{"compound": "gaseous MoO2Cl2(py)", "system": "name: dichlorodioxo(pyridine)molybdenum", "method": "B2GP-PLYP-D3(BJ)//ωB97X-D3(BJ)", "remark": "not checked against measurements", "vertical ionization potential [eV]": 10.18, "adiabatic ionization energy (AIE) including structural rearrangement of the cation [eV]": 9.74, "vertical electron affinity [eV]": 1.26, "EA_adiab [eV]": 1.90, "anion vertical electron detachment energy (VEDE) [eV]": 2.10}
{"compound": "α-cristobalite SiO2(101) with 4.9 single silanols per nm²", "system": "Al atom (in C2H6Al; bonded to 2 C, and to O of the surface) of the adsorbed product of the step O-SiMe3* + Al2Me6 → O-Al2Me5* + SiMe4 (earlier: SiMe3(NMe2) binds at O-H and loses NMe2 as HNMe2), coverage 0.61 per nm²", "method": "r²SCAN ΔSCF on r²SCAN+rVV10 geometries", "remark": "its lab check passed, but had no case like this; its calibration, in a metal, may not carry over; the product may have lower forms", "Al 2p3/2 binding energy (referenced to the vacuum level of the adsorbate-free surface, calibrated to one measured line) [eV]": 78.89}
{"compound": "4H-SiC", "system": "hydrogen–scandium defect pair (Hᵢ–Sc_Si), 4H polytype, charge 0, Cs symmetry, local vibrational mode: the 2nd highest of 4, a bend or wag of H across its bond to C", "method": "r2SCAN meta-GGA", "proportion of the vibrational mode's kinetic energy localised on the hydrogen of the defect": 0.90, "vibration angle of the defect's H atom with respect to the c-axis [°]": 23}
{"compound": "uncovered (110) face of tungsten", "system": "Si atom (in C2H6Si; bonded to 2 C, and to 3 W of the surface) of the adsorbed product of the step SiMe3* → SiMe2* + Me* (earlier: SiMe3(NMe2) dissociates at its bond to NMe2), at a coverage of 0.88/nm²", "method": "r²SCAN+rVV10", "remark": "the product may have lower forms", "shortest Si–C bond [Å]": 1.89, "maximum Si–C bond length [Å]": 1.93, "shortest Si(adsorbate)–W(surface) bond length [Å]": 2.51, "distance from Si to the farthest surface W atom bonded to it [Å]": 2.69, "perpendicular height above the outermost heavy atom of the adsorbate-free substrate [Å]": 2.0}
{"compound": "Cl occupying the oxygen site in amorphous 3:1:1 In-Ga-Zn oxide", "system": "O site with d(O–Ga) = 1.83 Å and d(O–In) = 2.07, 2.20 Å in the defect-free cell", "method": "HSE06 hybrid DFT", "remark": "a learned potential made the glass; not checked against measurements; one site in one model; includes a lasting rearrangement of the glass", "(+1/-1) level's depth below the conduction band minimum [eV]": -0.94}
{"compound": "Al1 Ni1", "space_group": "Pm-3m, no. 221", "system": "hafnium-on-nickel substitution (HfNi)", "method": "PBEsol + defect scattering theory", "remark": "not checked against measurements", "dρ_0/dc (c → 0) [μΩ cm per at.%]": 17.8}
{"compound": "clean monoclinic WO₃(001)", "system": "ordered monolayer of the thiol C11H22S (R-SH → RS* + H*, R = undec-10-enyl, H* on a surface anion), coverage 1.84 molecules nm⁻², 1 per surface cell", "method": "rev-vdW-DF2", "remark": "this kind of calculation missed its lab check; such changes were mostly too negative; protons moved, so the layer isn't quite the equation's product", "coating-induced vacuum level shift without band bending [eV]": -1.16}
{"compound": "AlH(CH₃O) adspecies on the Al termination of Al₃Ta(110)", "method": "optB88-vdW//rev-vdW-DF2", "remark": "the same calculation in rev-vdW-DF2 missed its lab check", "formation energy (reference phases: Al(s), CH₄(g), H₂O(g), H₂(g)) [eV]": -0.83}
{"compound": "HfZrO4", "space_group": "P-1", "system": "Ti on Zr's site, an ordered alloy", "method": "r²SCAN with HSE06 band edges", "remark": "less sure for a partly filled d or f shell; the host's gap may be too narrow; this method missed its lab check", "(0/-1) level relative to the valence band maximum [eV]": 3.99, "(0/-1) level's depth below the conduction band minimum [eV]": 1.39, "(-1/-2) level relative to the valence band maximum [eV]": 5.00, "(-1/-2) level's depth below the conduction band minimum [eV]": 0.37}
{"compound": "gaseous GeCl2(OH)2", "system": "name: dichlorodihydroxygermane", "method": "ωB97X-D3(BJ)", "zero-point vibrational energy [eV]": 0.834, "lowest harmonic vibrational wavenumber [cm^-1]": 110, "highest harmonic frequency [cm^-1]": 3894}
{"compound": "zinc-blende GaP", "space_group": "F-43m", "system": "Cu on Ga's site", "method": "r²SCAN with HSE06 band edges", "remark": "such peaks were too low in GaN; this method missed its lab check on levels", "luminescence band maximum for radiative capture of an electron by the defect with charge -1 [eV]": 1.10}
{"compound": "isolated neutral Tc–Os atom pair", "system": "lowest potential curve found, separated-atom asymptote set to zero", "method": "scalar-relativistic CCSD(T)", "remark": "not checked against measurements", "V(r = 0.35 Å) [eV]": 10876.6, "V(r = 0.4 Å) [eV]": 7453.7}
{"compound": "gaseous HfCp(OMe)2", "system": "name: (cyclopentadienyl)dimethoxohafnium", "method": "ωB97X-D3(BJ)", "shortest distance from the central hafnium atom to a ligand carbon atom [Å]": 2.482, "longest center-to-ligand Hf–C distance [Å]": 2.535, "distance between the central Hf atom and a coordinating O atom [Å]": 1.932, "smallest Cp(centroid)–Hf–O angle [°]": 121, "∠(Cp–Hf–O)_max [°]": 125, "O-Hf-O bond angle [°]": 114}
{"compound": "Ru(acac)2* + H* → Ru(acac)* + Hacac* on Ru(10-15)", "system": "Hacac: acetylacetone (enol), acac: acetylacetonate", "method": "rev-vdW-DF2", "remark": "this method missed its lab check; close to its periodic image, so may depend on the cell's size", "activation energy relative to the separately adsorbed reactants [eV]": 1.42}
{"compound": "HCl adsorbed at the hydroxylated (111) facet of bixbyite-structured In₂O₃ bearing 3.4 bridging OH groups per nm²", "system": "coverage 0.56 per nm², reacted: split into Cl (on In) and H (on O), 1 Cl-H bond opened", "method": "HSE06-D3//r²SCAN+rVV10", "remark": "not checked against measurements; other products may be lower", "energy of reactive adsorption from the gas phase, negative for exothermic adsorption [eV]": -2.06}
{"compound": "gas-phase reaction InCl2(NHMe) → InCl2 + NHMe", "method": "a collision-limit estimate on ωB97M-V//PBE0-D3(BJ)", "remark": "not checked against measurements", "log10 of an upper bound on the high-pressure rate constant in s⁻¹ at 200 °C": -9.5, "log10 of an upper bound on the high-pressure rate constant in s⁻¹ at 300 °C": -4.5, "log10 of an upper bound on the high-pressure rate constant in s⁻¹ at 400 °C": -1.0}